Simulation summary

compound; space group; system; method; mean atomic volume [Å^3/atom]
La₂Pt₂Pd₄B; I4/mmm, no. 139; -1% (001) biaxial strain; DFT (r2SCAN); 17.4
Pb₄Hg₃S₆Se; R3m, no. 160; -; DFT-PBEsol; 30.5